[LDA] tetragonal ZnCo2Sc3 in P4/mmm (remark: not the ground state; doubtful): electronic density of states near the Fermi level (within about 0.2 eV) = 0.634 states/eV per atom
[PET-OMAD-S (machine-learned potential)] Hf2CoNi3Si4 in Cm, +1.5% shear strain between [001] and [010]: E(ε) − E(0) = 0.658 meV/atom, shearing stress = 1.064 GPa
[r2SCAN] monoclinic SnK2SeTe in P2_1/m: mean atomic volume = 39.4 Å^3/atom
[MACE-MPA-0 (machine-learned potential)] rhombohedral BiScBa2O6 in R-3 (remark: without LO-TO splitting): highest phonon wavenumber at q = 0 (without LO–TO splitting) = 677 cm^-1
[rSCAN] rhombohedral GeSnO3 in R3m: ΔE_f = -1.48 eV atom⁻¹
[LDA (VWN)] PbH3Cl in Cmc21: calculated bandgap energy = 3.33 eV
[MACE-MPA-0 (machine-learned potential)] BiSb3SeTe5, sheet, +4% uniaxial strain in its plane, at right angles to a shortest lattice vector: E(ε) − E(0) = 6.399 meV/atom, 2D uniaxial stress σ (positive in tension) = 1.518 N/m
[HSE06] orthorhombic Sn2Pd3Ni5Sr4Ge6 in Fmm2: electronic density of states near the Fermi level (within about 0.4 eV) = 0.444 states/eV per atom
[PBEsol] CuAg5 in Cmmm, +3% biaxial strain in the (001) plane, other dimensions held (remark: doubtful: the k-mesh, or the interpolation on it, may be too coarse): electronic density of states near the Fermi level (within about 0.2 eV) = 0.291 states/eV per atom
[MS-B86bl] tetragonal InAg4Ba2Ge3 in P-4m2, using the Ba2Ag4InSn3 cell parameters: electronic density of states near the Fermi level (within about 0.2 eV) = 0.528 states/eV per atom
[PBEsol] trigonal CdRbSbCl6 in P312, +1.2% equibiaxial strain in (0001): mean atomic volume = 32.4 Å^3/atom
[BLYP] tetragonal Al5Ti4Pt in P4/m, under uniaxial strain of +2.4% in the [001] direction, other dimensions fixed: electronic density of states near the Fermi level (within about 0.2 eV) = 0.622 states/eV per atom
[r2SCAN] Pd7Ge in Fm-3m, +2.4% biaxial strain in the (001) plane: mean atomic volume = 15.0 Å^3/atom
[r2SCAN] monoclinic Mn2La2CSi2 in C2/m: ΔE_f = -0.48 eV atom⁻¹
[HSE06+D3] orthorhombic sulfur in Cmme: calculated bandgap energy = 1.84 eV [experiment: S (Fddd): band gap 2.65 eV (direct)]
[PBEsol] NbPt in P4/nmm: electronic density of states near the Fermi level (within about 0.2 eV) = 0.634 states/eV per atom, average Fermi velocity = 4.524 10⁵ m/s, Hill-averaged shear modulus G_H = 69.06 GPa, aggregate Young's modulus Y (VRH) = 188.7 GPa, elastic constant C11 = 283.6 GPa, elastic constant C12 = 254.9 GPa